crystal & space group & functional & remark & direction-averaged hole mass mh (harmonic mean) [m0] \\
\hline
Cl6GeSr & Fm-3m & PBEsol & doubtful & 2.120 \\
Cs5KSb2 & P-6m2 & r2SCAN & doubtful & 1.574 \\